According to r²SCAN on HSE06 geometries, the $\mathrm{Li_{Ga}}$–$\mathrm{Si_{Ga}}$ pair in beta-gallia [C2/m, monoclinic] (charge +1, spin 1, on the Ga site with 4 O at a mean 1.84 Å and the Ga site with 4 O at a mean 1.84 Å, about C1 symmetry, nucleus: Ga with 6 O at 1.91 to 2.09 Å, 2.0 Å from the atom with the most spin) has a N↑ − N↓ in the atom's Voronoi cell of -0.008 electrons.